Crystal  Symmetry  Case  Theory  Remark  Surface energy per unit area [J m⁻²]
CaPt2In(10-10)  P63/mmc, no. 194  d_slab = 3.9 Å  SevenNet-0 (machine-learned potential)  -  1.02
HfTi2N(100)  Cmmm, no. 65  d_slab = 9.1 Å  PBEsol  -  2.14
MnP-type tungsten phosphide(010)  Pnma, no. 62  d_slab = 8.1 Å  HSE06  doubtful: it includes the strain energy of another functional's geometry  2.33
Na2TlAs(010)  P21/m, no. 11  d_slab = 11.3 Å  PET-OMat-S (machine-learned potential)  -  0.33
Sr3Cu2Ge3(001)  Cmcm, no. 63  d_slab = 7.9 Å  HSE06  doubtful: it includes the strain energy of another functional's geometry  1.03
AgCu3(100)  P4/nmm, no. 129  d_slab = 6.8 Å  EAM (force field)  -  1.28
Pt3Ni4(010)  Immm, no. 71  d_slab = 3.6 Å  PBEsol  -  2.41
Ni6In2N(111)  Fm-3m, no. 225  d_slab = 17.3 Å  r2SCAN  -  1.33
WNi2(10-10)  P6/mmm, no. 191  d_slab = 3.5 Å  HISS  doubtful: it includes the strain energy of another functional's geometry  2.13
AgSn2Bi(001)  Cmcm, no. 63  d_slab = 17.1 Å  PBEsol  -  0.59
LuCuIn(10-10)  P-62m, no. 189  d_slab = 6.3 Å  BEEF-vdW  doubtful: it includes the strain energy of another functional's geometry  1.34
iron(II) selenate(100)  Pmn21, no. 31  d_slab = 11.9 Å  HSE06  not the ground state  0.34
MgCdTe2  Cm  (010) surface, 11.4 Å film  PBEsol  -  0.32
Sr2PdAg(110)  Fm-3m, no. 225  d_slab = 7.9 Å  HSE06  doubtful: it includes the strain energy of another functional's geometry  0.51
SrRuSi3(100)  I4mm, no. 107  d_slab = 6.3 Å  PBEsol  -  1.18
Ti4W  P21/m  (001) surface, 6.9 Å film  HSE06  doubtful: it includes the strain energy of another functional's geometry  2.08
BaFeRhP2(100)  I-4m2, no. 119  d_slab = 7.7 Å  r2SCAN  -  1.11
Pd13Si2(100)  P-1, no. 2  d_slab = 9.7 Å  PBEsol  -  1.90
MoPtNi2  I4/mmm  (100) surface, 7.5 Å film  r2SCAN  -  2.54
Mo2Si3C5(010)  Imm2, no. 44  d_slab = 15.3 Å  HSE06  doubtful: it includes the strain energy of another functional's geometry  1.66
InGaAlAs3(11-20)  P3m1, no. 156  d_slab = 8.2 Å  PBEsol  -  0.63
Co2Ni  I41/amd  (001) surface, 10.3 Å film  BEEF-vdW  doubtful: it includes the strain energy of another functional's geometry  2.35
CuAsO4(100)  I41md, no. 109  d_slab = 9.5 Å  TM  doubtful: it includes the strain energy of another functional's geometry  0.56
BaSrPt(11-20)  P3m1, no. 156  d_slab = 6.6 Å  SevenNet-0 (machine-learned potential)  -  0.35